Calculated properties

Compound & Symmetry & System & Functional & (+1/0) donor level above the valence band [eV] & (+1/0) donor level below the conduction band [eV] \\
\hline
Ba2GaGeN & P21/m, no. 11 & lanthanum-on-barium substitution (LaBa), site multiplicity 2, Wyckoff letter e, coordinates 0.2 0.25 0.96 & hybrid DFT (HSE06) & 0.38 & 0.00 \\